When B-steps, running along a close-packed direction with triangular microfacets, on the (111) surface of CoSi2 (fluorite structure, unreconstructed, full Si-Co-Si trilayer termination, stoichiometric single-layer step on vicinal (221), terrace width 10.8 Å, most stable edge in PBEsol at midpoint chemical potentials, lowest-coordinated edge atom 6-fold Co) is calculated with r2SCAN+rVV10 on rescaled PBEsol geometries (remark: rough, as it depends on the slab's thickness; such dipoles came out smaller than the few measured ones), the dipole moment per step-edge period μ_step (positive for a work function decrease) is 0.185 D.

We ran RPBE on rescaled PBEsol geometries on B-steps, running along a close-packed direction with triangular microfacets, on the (111) surface of cubic Ir (Fm-3m) (unreconstructed, monatomic step, from vicinal (331), terrace width 5.5 Å) (remark: such dipoles came out smaller than the few measured ones) and found that its dipole moment per step-edge period μ_step (positive for a work function decrease) is 0.179 D.

We ran DFT (PBEsol) on the surface step with line direction [1-11] on the (110) plane of MoSi2 (C11b structure, unreconstructed, one layer high, from the vicinal (2 1 -1) surface with terraces 5.9 Å wide, lowest-energy edge termination in PBEsol at midway chemical potentials, whose least coordinated atom is Si with 5 neighbours, stoichiometric) (remark: such dipoles came out smaller than the few measured ones) and found that its dipole moment per step-edge period μ_step (positive for a work function decrease) is -0.209 D.

We ran LDA on rescaled PBEsol geometries on the surface step with line direction [010] on the (100) plane of cubic Cu (Fm-3m) (unreconstructed, monatomic step, from vicinal (401), terrace width 7.1 Å) (remark: such dipoles came out smaller than the few measured ones) and found that its dipole moment per step-edge period μ_step (positive for a work function decrease) is 0.102 D.

When the close-packed steps (A and B in turn) on the (0001) surface of Co (P63/mmc) (unreconstructed, one layer high, from the vicinal (01-18) surface with terraces 8.5 Å wide, mean of two alternating steps) is calculated with r2SCAN+rVV10 on rescaled PBEsol geometries (remark: such dipoles came out smaller than the few measured ones), the dipole moment per step-edge period μ_step (positive for a work function decrease) is 0.210 D.

We ran DFT (PBEsol) on the step along [010] on the Al-terminated (100) surface of cubic AlNi (Pm-3m) ((401) vicinal, 11.4 Å terraces, step height 1 layer, no reconstruction, 2nd-lowest-energy edge termination (PBEsol, midpoint μ), min. CN = 6 at Al, Al excess 0.5 atoms/period vs bulk + terraces) (remark: such dipoles came out smaller than the few measured ones) and found that its dipole moment per step-edge period μ_step (positive for a work function decrease) is -0.086 D.

We ran RPBE on rescaled PBEsol geometries on the step along the [1-210] direction, of the type produced by an offcut toward (10-10), on the (10-11)-oriented surface of hexagonal Ru (P63/mmc) (one-layer step derived from non-reconstructed vicinal (40-43), 18.2 Å terraces capped by a narrowly spaced plane pair, second most energetically favorable edge termination at the PBEsol level, its lowest-coordination site being Ru with 6 nearest neighbors) (remark: such dipoles came out smaller than the few measured ones) and found that its dipole moment per step-edge period μ_step (positive for a work function decrease) is 0.295 D.

When the step along [1-10] on the (110) surface of W (Im-3m) (unreconstructed, one layer high, from the vicinal (9 9 -2) surface with terraces 14.2 Å wide) is calculated with r2SCAN+rVV10 on rescaled PBEsol geometries (remark: such dipoles came out smaller than the few measured ones), the dipole moment per step-edge period μ_step (positive for a work function decrease) is 0.389 D.

We ran LDA on rescaled PBEsol geometries on the step along the [01-1] direction, of the type produced by an offcut toward (111), on the (211)-oriented surface of cubic Mo (Im-3m) (unreconstructed, monatomic step, from vicinal (322), terrace width 9.0 Å) (remark: rough, as it depends on the slab's thickness; such dipoles came out smaller than the few measured ones) and found that its dipole moment per step-edge period μ_step (positive for a work function decrease) is 0.120 D.

We ran DFT (PBEsol) on the surface step with line direction [010] on the (100) plane of cubic Al (Fm-3m) (unreconstructed, monatomic step, from vicinal (401), terrace width 8.0 Å) (remark: rough, as it depends on the slab's thickness; such dipoles came out smaller than the few measured ones) and found that its dipole moment per step-edge period μ_step (positive for a work function decrease) is 0.051 D.

When the open step along [11-2] on the N-ended (111) surface of TiN (Fm-3m) (unreconstructed, one layer high, from the vicinal (375) surface with terraces 7.4 Å wide, second lowest-energy edge termination in PBEsol at midway chemical potentials, whose least coordinated atom is N with 2 neighbours, stoichiometric) is calculated with LDA on rescaled PBEsol geometries (remark: such dipoles came out smaller than the few measured ones), the dipole moment per step-edge period μ_step (positive for a work function decrease) is 0.736 D.

When the surface step with line direction [1-10] on the (110) plane of cubic AlRu (Pm-3m) (unreconstructed single-layer step, vicinal (5 5 -1) surface, terrace width 14.9 Å, second most stable edge termination in PBEsol at mid-range chemical potentials, lowest-coordinated atom Ru (CN 7), deficit of 0.5 Al atoms per period relative to bulk and terraces) is calculated with LDA on rescaled PBEsol geometries (remark: rough, as it depends on the slab's thickness; such dipoles came out smaller than the few measured ones), the dipole moment per step-edge period μ_step (positive for a work function decrease) is -0.026 D.

We ran DFT (PBEsol) on the step along [010] on the (100) surface of Rh (Fm-3m) (unreconstructed, one layer high, from the vicinal (701) surface with terraces 13.2 Å wide) (remark: such dipoles came out smaller than the few measured ones) and found that its dipole moment per step-edge period μ_step (positive for a work function decrease) is 0.239 D.

We ran LDA on rescaled PBEsol geometries on the non-close-packed step running along [11-2] on the (111) surface of NiSi2 (fluorite structure, unreconstructed, full Si-Ni-Si trilayer termination, single-layer step on vicinal (132), terrace width 7.6 Å, second most stable edge in PBEsol at midpoint chemical potentials, lowest-coordinated edge atom 5-fold Si, 1 excess Si per period relative to bulk and terraces) (remark: such dipoles came out smaller than the few measured ones) and found that its dipole moment per step-edge period μ_step (positive for a work function decrease) is -0.287 D.

We ran DFT (PBEsol) on the surface step with line direction [1-10] on the (110) plane of WSi2 (C11b structure, unreconstructed, one layer high, from the vicinal (1 1 -1) surface with terraces 7.8 Å wide, second lowest-energy edge termination in PBEsol at midway chemical potentials, whose least coordinated atom is Si with 5 neighbours, stoichiometric) (remark: such dipoles came out smaller than the few measured ones) and found that its dipole moment per step-edge period μ_step (positive for a work function decrease) is -0.231 D.